Computed values

Formula	Symmetry	Functional	Remark	Formation energy [eV/atom]
Na2ZnGeTe4	I-4	PBEsol+D3(BJ)	doubtful: it includes the strain energy of another functional's geometry	-0.35